Calculations on Mn3Co5Ni2 in P3m1, No. 156 with PET-OMat-S (machine-learned potential) (remark: without LO-TO splitting) yield a highest optical phonon frequency at Γ of 283 cm^-1.